{"compound": "a Ge dangling bond (backed by two Si and one Ge) near the interface of SiO2 on relaxed Si0.25Ge0.75(001)", "system": "1.4 Å into the Si0.25Ge0.75 from interface 1, total charge 0, reaction: Ge• + NH3 → Ge-NH2 + H", "method": "r²SCAN+rVV10", "remark": "one path at one site in one model; the released atom ends up bonded, not free; an end point may not be fully relaxed; the products have a lower arrangement; not checked against measurements", "reverse barrier [eV]": 0.70}
{"compound": "Si(111) with a monolayer of H (one on each outermost Si atom)", "system": "etch step (*Si)3SiH + Br(g) → (*Si)3Si• + HBr(g) (Br• taking H), 1.15 nm² cell", "method": "r²SCAN+rVV10", "remark": "this method missed its lab check on barriers; a barrierless path may exist; semilocal DFT tends to lower or remove radicals' barriers; the product is barely a minimum; the saddle may be that of another motion", "reverse barrier (from the adsorbed products) [eV]": 0.00, "overall barrier (largest rise from any state to a later one, desorption included) [eV]": 0.30}
{"compound": "otherwise clean Si0.5Ge0.5(001)-2×1 with its in-plane lattice constant fixed to that of Si (strain −2.0%)", "system": "reaction Si2H5* → SiH(SiH3)* + H* (decomposition of an adsorbed fragment; the group's H moves to a surface Si atom that is three or more bonds from its site, and its Si atom bonds to a surface Si atom that is bonded to its site) at the two atoms of one dimer (Si-Si2H5 and Si-H), 2.36 nm² cell", "method": "HSE06-D3(BJ)//r²SCAN+rVV10", "remark": "r2SCAN+rVV10 missed its lab check on barriers; a lower path may exist; a spin crossing wasn't calculated; a state with two lone dangling bonds may have a lower, spin-polarized form; a structure isn't fully relaxed; one random arrangement of the alloy", "reverse barrier [eV]": 0.89}
{"compound": "α-cristobalite SiO2(101) with 4.9 single silanols per nm²", "system": "reaction O-SiHCl2* + OH → O-SiCl2* + H2O (hydrogen abstraction by a radical; following O-H* + SiHCl3 → O-SiHCl2* + HCl; the grafted Si is bonded to one O of the surface), 1.63 nm² cell", "method": "RPBE//r²SCAN+rVV10", "remark": "not checked against measurements; a higher saddle may lie on the way; depends by tenths of an eV on whether the radical is hydrogen-bonded; depends on whether the radical takes a hydrogen bond; the saddle covers only a later part of the step; the saddle covers only part of the step", "reverse barrier (from the adsorbed products) [eV]": 1.09}